Simulation summary

With PBEsol, we obtain for HfTaNbC3 (Imm2) (-1% uniaxial strain along [100]) a density of states within about 0.2 eV of the Fermi level of 0.297 states/eV per atom, an energy relative to the unstrained cell of 1.812 meV/atom and a uniaxial stress, positive in tension of -5.138 GPa.

Calculations on Ti₄Al₃ (P6/mmm) with HSE12s+SOC yield a density of states within about 0.2 eV of the Fermi level of 0.387 states/eV per atom.

Calculations on WVSiN (Pmm2) with LDA yield a density of states within about 0.2 eV of the Fermi level of 0.565 states/eV per atom and a mean Fermi velocity of 2.699 10⁵ m/s.

With WC, we obtain for Ru₄RhAl₅ (P4/m) a density of states within about 0.2 eV of the Fermi level of 0.697 states/eV per atom.

With PBEsol, we obtain for Pt₃Cu (P4/mmm) (on the lattice of Au3Cu) a density of states within about 0.2 eV of the Fermi level of 1.667 states/eV per atom, a mean Fermi velocity of 2.758 10⁵ m/s, a Drude plasma energy (mean over directions) of 6.094 eV, a Drude plasma energy (in the basal plane) of 6.280 eV, a Drude plasma energy (along c) of 5.704 eV and a resistivity times mean free path, ρλ (mean over directions) of 5.630 10⁻¹⁶ Ω m².

With GFN1-xTB (tight binding), we obtain for NbWSSe₃ (P3m1) (remark: doubtful: it relaxed to a cell whose proportions differ from the given one's by over 8%) a density of states within about 0.2 eV of the Fermi level of 0.809 states/eV per atom.

With MS2, we obtain for CsCl-type FeSi (at 6 GPa) a density of states within about 0.2 eV of the Fermi level of 0.067 states/eV per atom.

With HSE12, we obtain for ZrRuSn (P6̄2m) (on the lattice of ZrRuAl) a density of states within about 0.2 eV of the Fermi level of 0.347 states/eV per atom, a spin polarisation near the Fermi level of 6.59 % and a largest spin moment on one atom of 0.438 μB.